formula  symmetry  method  formation energy [eV per atom]  experiment
tellurite (TeO2)  -  r²SCAN  -1.06  formation enthalpy -77.1 kcal/mol (tellurite)
Ti2CN  Fd-3m  r²SCAN  -1.50  -
CsHfF5  Cm  r²SCAN  -3.85  -
Pa2C2O  P-3m1  r²SCAN  -1.33  -
Li3Au3GeSb2  Imm2  r²SCAN  -0.42  -
Ge2(BO3)Br  P321  r²SCAN+rVV10  -1.54  -
SrCa2Au5  Amm2  r²SCAN  -0.78  -
Ti4OS7  P21/m  r²SCAN  -1.70  -